{"compound": "silicon nitride", "space_group": "P63/m, No. 176", "system": "β-Si3N4-type phase, compressive loading in the [2-1-10] direction, remaining stresses relaxed to zero", "method": "PBEsol", "remark": "not checked against measurements; the functionals may not fail in the same way", "theoretical compressive strength at the first true-stress peak [GPa]": 29.1, "engineering compressive strain at the ideal compressive strength [%]": 12}